Simulation summary

PuOF (P4/nmm), (100) surface, 5.9 Å film / r²SCAN / CBM depth below vacuum: 1.74 eV
Ga3Al3As2Sb4 (P3m1) / r²SCAN / lattice constant a: 4.239 angstrom / cell length c: 20.96 angstrom
Mn2Ni3Si (P63/mmc), copper dopant on a silicon site, on 1 of 6 sublattice sites / HSE03 / density of states within about 0.4 eV of the Fermi energy: 0.362 states/eV per atom / DOS spin polarization near EF: -10.20 % / net spin magnetisation per cell: 56.8 Bohr magnetons / maximum spin magnetic moment on a single atom: 4.256 Bohr magnetons
HfZrTa2Si2(100) surface (I4mm), 3.8 Å thick / PET-OMat-S (machine-learned potential) / E_surf: 2.25 J m-2
La3NiSn (P63/mmc) / PBEsol / compression modulus: 48 GPa
Mg3Zn2Sn (P4/mmm), (110) surface, 9.4 Å film / HSE06 / density of states within about 0.2 eV of the Fermi energy: 0.303 states/eV per atom
RuCu3Al8 (Pm-3m), iron dopant on an aluminum site, on 1 of 32 sublattice sites / PBEsol / density of states within about 0.4 eV of the Fermi energy: 0.413 states/eV per atom / DOS spin polarization near EF: -5.99 % / net spin magnetisation per cell: 2.374 Bohr magnetons / maximum spin magnetic moment on a single atom: 2.471 Bohr magnetons
Ti3Sn (Pm-3m), Pb substituting for Sn, 1 in 8 / SevenNet-0 (machine-learned potential) / ΔE_sub: 0.92 eV
Pd6ZnIn5(010) surface (C2/m), 20.5 Å thick / r²SCAN / E_surf: 0.85 J m-2
Mo2As3 (C2/m) / HSE06 / density of states within about 0.4 eV of the Fermi energy: 0.291 states/eV per atom
CaB2N4H16 (C2/m), cadmium dopant on a boron site, on 1 of 6 sublattice sites / DSH / calculated energy gap between occupied and unoccupied states: 4.454 eV / net spin magnetisation per cell: 1 Bohr magnetons / maximum spin magnetic moment on a single atom: 0.204 Bohr magnetons
La5Ir2O12 (C2/m), neutral oxygen monovacancy (site 1 of 4), supercell of 38 atoms / MS1 (remark: doubtful: the average over energy may be far from the value at the Fermi level itself, and can even change the other way) / density of states within about 0.4 eV of the Fermi energy: 0.397 states/eV per atom